DFT results

Al2Mo2TaW3 (space group C2) by revTPSS (remark: doubtful: it includes the strain energy of another functional's geometry) => E_form -0.15 eV atom⁻¹